Formula  Space group  Theory  Remark  ΔH_mix relative to BeZnI4 (I222) and BeZnBr4 (I222) [meV atom⁻¹]
ZnBeIBr3  P1  PBEsol+D3(BJ)  doubtful: it includes the strain energy of another functional's geometry  3.402